Calculated properties

| crystal | symmetry | observed | theory | theoretical band gap [eV] |
|---|---|---|---|---|
| As2OS2 | P-1 | - | r2SCAN+rVV10 | 1.6 |
| ordered Cd0.2Zn0.8Se0.8S0.2 | R3m | - | HSE06 hybrid DFT | 2.3 |
| strontium tellurate (SrTeO4) | Pbcn | - | HSE06 hybrid DFT | 4.4 |
| ordered ZnTe0.2Se0.8 | I-4m2 | - | HSE06 hybrid DFT | 2.0 |
| ruarsite (RuAsS) | P21/c | optical gap = 1.2 eV (arsenopyrite type, 298 K, approximate, diffuse reflectance) | r2SCAN meta-GGA | 1.0 |
| Ti2Sc2O7 | C2/c | - | r2SCANh | 4.2 |
| AgAsO2 | C2 | - | HSE06 hybrid DFT | 3.6 |
| Cu3AsSe4 | I-42m | band gap = 0.88 eV (298 K) | r2SCAN+rVV10 | 0.0 |